Simulation summary

GGA-PBEsol predicts that calcium magnesium nitride (space group #164) has a lowest q = 0 optical phonon frequency ν_opt (minus sign if imaginary) of 184.4 cm⁻¹.
PET-MAD-S 1.6+D3(BJ) (machine-learned potential) gives HfPtS₄ (space group #10) a modulus of rigidity (Hill average) of 24.59 GPa, an E_VRH of 61.19 GPa and a Poisson's ratio (Voigt–Reuss–Hill average) of 0.244.
GW (G₀W₀@PBE) gives CuPt-ordered InGaP₂ (uniaxial strain ε = +1.5% along [0001]) a computed energy gap of 1.39 eV. In the lab, unstrained Ga0.5In0.5P (CuPt-ordered, R3m) shows a band gap of 1.85 eV (298 K, ordered alloy, smallest gap observed).
MACE-MPA-0 (machine-learned potential) gives Zr4Al2CO (space group P-3m1) a modulus of rigidity (Hill average) of 65.69 GPa, an E_VRH of 168.0 GPa, a second-order elastic constant C11 of 212.3 GPa, a second-order elastic constant C12 of 87.55 GPa, a second-order elastic constant C13 of 90.07 GPa and a second-order elastic constant C33 of 181.2 GPa.